DFT results

triclinic ordered BaGaTa$_{0.5}$Nb$_{0.5}$O$_5$ (space group P-1), +2.4% biaxial strain in the (001) plane by DD-r²SCANH+SOC => calculated band gap 5.61 eV
rhombohedral NiSn$_2$ (space group R-3m), on the lattice of AuSn2 by r²SCAN-L => DOS near E$_F$ (about ±0.2 eV) 0.572 states/eV per atom
InGaSbP (space group P4/nmm) by r2SCAN => cell volume per atom 22.9 Å³ per atom
GaAl2N3 (space group P4/nmm), at 5 GPa by r2SCAN => length of lattice vector a 2.881 angstrom, unit-cell parameter c 12.26 angstrom, ρ 5.409 g/cm³, average nearest-neighbor distance 2.003 angstrom, minimum distance from N to its nearest neighbors 1.982 angstrom, longest N–X distance (X = first-shell neighbor) 2.157 angstrom
Ge2S3 (space group R-3) by HISS => calculated direct band gap 1.246 eV
MgNi (space group P4/mmm) by PBEsol+DMFT => largest local d moment surviving at long times in the paramagnet 0.055 μB, largest unscreened (instantaneous) d-shell local moment 0.859 μB, quasiparticle mass renormalization 1.245
monoclinic Mg$_2$ZnAl$_6$ (space group C2/m) by PBEsol => bulk modulus B 65 GPa
MgCdO2 (space group R3m), at 4 GPa by AM05 (remark: doubtful) => one-third of the trace of the high-frequency dielectric tensor 4.605, polarization-averaged long-wavelength refractive index 2.146